First-principles data

Task: estimate the HSE06-D3//r2SCAN+rVV10 result for W(NtBu)2(NMe2)2 adsorbed on bare hexagonal La2O3(0001) (not dissociated, surface concentration 0.62E14 cm-2) (remark: not checked against measurements).
Answer: E_ads (negative for stable adsorption) -2.63 eV

Q: What does DD-PBE0 on HSE06 geometries give for F on O's site next to N on O's site in monoclinic ZrO2 (space group P21/c) (charge +1, spin 1/2, on the O site with 3 Zr at a mean 2.09 Å and the O site with 3 Zr at a mean 2.09 Å, about C1 symmetry, nucleus: O with 3 Zr at 2.06 to 2.15 Å, 2.87 Å from the atom with the most spin) (remark: this charge is never the stable one; the sign means little, as η is near 1)?
A: The quadrupolar coupling constant χ of oxygen-17 is -0.46 MHz.

Task: estimate the DFT-HSE06 result for a Si dopant on a Hf site next to an Y dopant on a Hf site in hafnium oxide (HfO2) (space group Pca2_1, No. 29) (charge 0, spin 1/2, about C1 symmetry, nucleus: O with 2 Hf at 1.99 to 2.05 Å and 1 O at 2.19 Å, with the most spin) (remark: a lower, rearranged state exists; the electron may be partly the host's own).
Answer: atomic p spin population ρ_p (PAW sphere) 0.515 electrons

Task: estimate the HSE06 on r2SCAN geometries result for an In atom (bonded to 4 O; 3.77 Å from the defect) at interstitial H (charge +1; as a hydroxyl; nearest metals Zn at 2.3 Å, In at 2.4 Å, In at 2.4 Å, In at 2.6 Å and In at 3.7 Å) in amorphous indium-zinc oxide (5:1 In:Zn) (remark: such values missed their lab check, which had only other elements; a learned potential made the glass).
Answer: ¹¹⁵In nuclear quadrupole coupling constant (C_Q) 194 MHz

Q: What does DFT-HSE06 give for F on O's site next to N on O's site in rhombohedral LaAlO3 (space group R-3c) (in its lowest form at each charge) (remark: rough, as the host's stress is far from linear; the supercell may bias an open shell's anisotropy; not checked against measurements)?
A: The gradient of formation energy against tensile biaxial strain, (001) plane, charge +1, p-type limit (E_F at VBM) is -75 meV/%, the strain derivative of the defect formation energy for uniaxial stress along [100] (tensile strain positive), charge state +1, E_F at the VBM, minimum over defect orientations is -50 meV/% and the maximum strain derivative of the defect formation energy over orientations, uniaxial tension along [100], charge state +1, Fermi level at the VBM is 12 meV/%.

Q: What does DFT-r2SCAN give for Y impurity in copper dialuminide (CuAl2) (space group I4/mcm, No. 140) (rich limits from the elemental reference phases or the onset of spontaneous vacancy formation, neglecting secondary compound phases) (remark: this method missed its lab check; this route is in doubt)?
A: The equilibrium activation energy for diffusion by the Al vacancy mechanism, relative to its most stable site (Cu-rich limit) is 1.69 eV and the Al-rich equilibrium activation enthalpy of diffusion via V_Al, with its most stable site as the zero of energy is 1.93 eV.

Q: What does TASK give for V_Ge near the SiO2/Si0.5Ge0.5(001) interface with Si0.5Ge0.5 coherently strained to Si (in the Si0.5Ge0.5, 4.9 Å away from interface 2, site bonded to 2 germanium and 2 silicon atoms) (remark: one site in one model; not converged with the cell's size; the same calculation in HSE06 missed its lab check)?
A: The E(0/-1) − E_V, with E_V of Si0.5Ge0.5 is 0.05 eV.

Q: What does DFT-HSE06 give for a Ca dopant on an Al site next to a Si dopant on an Al site in wurtzite aluminum nitride (most stable geometry for each charge state) (remark: the spin is unsure; the pair may not be bound; not checked against measurements)?
A: The lowest principal elastic dipole moment at charge +2 and E_F = E_v (positive sign: defect expands the lattice) is 4.7 eV, the elastic dipole tensor, middle principal component, q = +2, E_F at VBM, positive if the defect expands the lattice is 8.5 eV and the largest eigenvalue of the defect force-dipole tensor at charge +2, with the Fermi level at the valence band edge (positive when the defect expands the lattice) is 21.2 eV.

Q: What does RPBE//r2SCAN+rVV10 give for the etch step (*O)2SiF2 + HF(g) → (*O)SiF3 + *OH (HF breaking the Si-O back bond; once the site has reacted with 2 HF) on bare α-quartz SiO2(0001), closed by siloxane bridges (1.44 nm² cell) (remark: r2SCAN+rVV10 missed its lab check on barriers)?
A: The reaction barrier measured from the adsorbed initial state is 1.15 eV, the ΔE_TS vs. isolated reactants is 1.14 eV and the E_a (reverse) is 1.22 eV.

Q: What does r2SCAN+rVV10 give for the etch step *GaF + *NH + HCl(g) → *GaF-Cl + *NH-H (HCl splitting its H-Cl bond over GaF and NH) on F/H-terminated GaN(10-10) (one F per surface Ga, one H per surface N) (cell area 0.99 nm²) (remark: charges from the smooth valence density)?
A: The sum of the Bader charges of the atoms from the gas phase at the TS is -0.10 e and the combined Bader charge of the atoms originally in the gas phase, with the products still adsorbed is -0.09 e.

Q: What does DFT-HSE06 give for an N vacancy near the interface of pseudomorphic Al0.5Ga0.5N on GaN(0001) (1.6 Å into the GaN from interface 1, the Ga face, (0001), of GaN against Al0.5Ga0.5N, at a site bonded to 4 Ga, Fermi level at the VBM of GaN, against N2 molecules) (remark: one site in one model; not checked against measurements)?
A: The defect formation energy in charge state +3 is 0.19 eV, the defect formation energy in charge state +2 is 0.67 eV, the defect formation energy in charge state +1 is 1.08 eV, the defect formation energy in charge state 0 is 4.18 eV and the defect formation energy in charge state -1 is 7.35 eV.

Task: estimate the r2SCAN-D4/SMD//B3LYP-D4 result for the wet-etch step in which HF in water breaks the Si-C bond of the SiC or SiCO model cluster SiF3-C(SiH3)3 (3 additional explicit H₂O, etchant at 1 mol L⁻¹, associative reaction path) (remark: this method missed its lab check).
Answer: free energy of activation ΔG_act (25 °C, max. rise from reactants or any prior minimum) 119.3 kJ/mol and log10 of the per-bond transition state theory rate in s⁻¹ at 25 °C in 1 M etchant -8.1

Task: estimate the optB88-vdW//rev-vdW-DF2 result for SiH4* → SiH3* + H* on Si-terminated PtSi(011) (b < a < c) with 6.3 Cl nm⁻² preadsorbed (supercell area of 1.58 nm²) (remark: the same calculation in rev-vdW-DF2 missed its lab check on clean surfaces' barriers; the surface itself rearranges; it binds differently on the clean surface).
Answer: transition-state energy relative to that on the clean surface, both referenced to the gas phase 0.03 eV

Q: What does binary-encounter-Bethe (BEB) theory on G0W0 levels//ωB97X-D3(BJ) give for gaseous TiH2F2 (name: difluorodihydridotitanium) (remark: not checked against measurements)?
A: The maximum of the total ionization cross section σ_ion(E) for electron collisions is 6.57 Å² and the electron energy at the ionization cross section maximum is 98 eV.

Task: estimate the HSE06 on r2SCAN+rVV10 geometries result for polar orthorhombic (Pca21) HfO2 with Be on 3.12% of the cation sites and compensating vacancies on 1.56% of the O sites ((001) film at 0% biaxial strain, one quasi-random Hf31BeO63 cell, uniform polarization reversal with the polar and spacer layers swapping roles) (remark: not checked against measurements).
Answer: polarization switching barrier 44.9 meV per formula unit

Q: What does harmonic transition-state theory on rev-vdW-DF2 give for the decomposition of adsorbed cyclo[CH2CH2CHCHCH] to adsorbed cyclopentadiene and adsorbed H on Rh(100) (remark: this method missed its lab check on barriers)?
A: The base-10 logarithm of the forward reaction rate constant in s⁻¹ at 200 °C is 11.5, the base-10 logarithm of the forward reaction rate constant in s⁻¹ at 300 °C is 11.6, the base-10 logarithm of the forward reaction rate constant in s⁻¹ at 400 °C is 11.8 and the base-10 logarithm of the per-site reverse rate constant in s⁻¹ at 300 °C and unit coverages is 6.1.

Task: estimate the HSE06+D3(BJ)//r2SCAN+rVV10 result for the Ti_6 cluster supported on bare rutile TiO2(110) (lowest-energy isomer identified, without surface reaction) (remark: the same calculation in r2SCAN+rVV10 missed its lab check; a larger cell may hold a lower, longer shape; rests on an intact structure that is metastable against reacting with the surface; the program warned about an electronic state; depends on the slab's thickness).
Answer: average energy per atom needed to remove all atoms of the cluster from the surface to vacuum as free atoms 4.38 eV and energy cost of dividing into two surface-bound clusters with 4 and 2 atoms -1.33 eV

Q: What does LC-ωPBE-D3(BJ)/SMD//B3LYP-D4 with no outer waters give for the solution-phase reaction [Sb(OH)6]⁻ + C3H4O4 ⇌ [Sb(C3H2O4)(OH)4]⁻ + 2 H2O in water (ligand, in any protonation state: malonate) (remark: not checked against measurements, and ωB97M-V/SMD's mean absolute error on binding constants is 9.3 log units)?
A: The log K_eq at 25 °C is 6.7.

Task: estimate the rev-vdW-DF2 result for the band of the Ge-H stretch of GeH bonded to three Si (2 modes per cell) at the reacting site before the step H* + H* → H2(g) (at two neighbouring top atoms (Ge-H and Ge-H)) on H-covered Si(111) surface (1.2 nm² surface cell).
Answer: mean harmonic wavenumber weighted by IR intensity 1974 cm⁻¹

Q: What does harmonic transition-state theory on rev-vdW-DF2 give for the decomposition of AlH(CH3)2* to AlH(CH3)* + CH3* on CH3-covered Al/Rh-terminated RhAl(110) at 7.9 CH3/nm² (supercell area of 1.01 nm²) (remark: this method missed its lab check on clean surfaces' barriers; the surface itself rearranges; the layer rearranges into a higher form than its reference, and a lower one may exist)?
A: The base-10 logarithm of the forward reaction rate constant in s⁻¹ at 200 °C is -3.7, the base-10 logarithm of the forward reaction rate constant in s⁻¹ at 300 °C is -1.3, the base-10 logarithm of the forward reaction rate constant in s⁻¹ at 400 °C is 0.4, the base-10 logarithm of the per-site reverse rate constant in s⁻¹ at 300 °C and unit coverages is 3.1 and the decadic logarithm of the reactive sticking coefficient at 300 °C in the absence of blocking by the layer is -14.2.

Task: estimate the PBEsol on HSE06 geometries result for interstitial H (charge +1; 2.8 Å into the amorphous SiO2 from the SiO2/Hf0.5Zr0.5O2 interface nearest the channel's lower face; nearest its centre are H at 0.0 Å, O at 1.0 Å and O at 1.8 Å) in a stack of film of Hf0.5Zr0.5O2 on SiO2-covered Si(001) (remark: atoms' shifts narrowly missed their lab check; one small model of the interface).
Answer: defect-induced initial-state Si 2p CLS of a single atom at 3.6 Å from the centre of the defect 0.20 eV and defect-induced initial-state O 1s CLS of a single atom at 3.7 Å from the centre of the defect 0.33 eV

Task: estimate the r2SCAN on r2SCAN+rVV10 geometries result for a C atom (in CH2; bonded to 2 H, and to 3 Ta of the surface) of reacted SiMe3(NMe2) (split into C4H12NSi (on Ta), CH2 (on Ta) and H (on Ta)) on bare θ-TaN(0001), ending in Ta (1.12 nm⁻² coverage) (remark: the surface is metastable, as it has a lower form; other products may be lower).
Answer: ground-state QTAIM charge of C -1.03 e, C Bader charge (core-hole state, incl. hole charge) -1.43 e and ΔN_Bader of the adsorbate (core-hole state minus ground state, overestimates charge transfer) 0.79

Task: estimate the ωB97M-V/C-PCM//B3LYP-D4 result for the wet-etch step in which aqueous HF2⁻ breaks the Sc-N bond of the ScN cluster model ScF2(H2O)-NHSc(OH)2(H2O) (3 additional explicit waters, etchant concentration 1 mol/L, via initial coordination of the entering group to the metal) (remark: this method missed its lab check; includes the metal's uptake of water; the metal may hold too few waters; forms with a further bridge, which can be much lower, were left out).
Answer: ΔG of the product complex vs. separated reactants (25 °C) -244.7 kJ/mol

Task: estimate the transition-state theory on rev-vdW-DF2//r2SCAN+rVV10 result for the etch step (*Ge)2(*GeH)GeBr + HBr(g) → (*Ge)2GeBr2 + *GeH2 (HBr breaking the Ge-Ge dimer bond) on dimerized Ge(100)-(2×1) with one terminal Ge-H bond per dimer atom (cell area 1.28 nm²) (remark: r2SCAN+rVV10 missed its lab check on barriers).
Answer: log10(r/s⁻¹) for barrier crossing per vacant site from the gas at 1 Torr and 25 °C -11.6, log10(r/s⁻¹) for barrier crossing per vacant site from the gas at 1 Torr and 250 °C -5.3, log10(r/s⁻¹) for barrier crossing per vacant site from the gas at 1 Torr and 600 °C -1.8, base-10 logarithm of the first-order rate constant in s⁻¹ for reaction of the adsorbed reactant at 25 °C -6.0, base-10 logarithm of the first-order rate constant in s⁻¹ for reaction of the adsorbed reactant at 250 °C 2.0 and base-10 logarithm of the first-order rate constant in s⁻¹ for reaction of the adsorbed reactant at 600 °C 6.3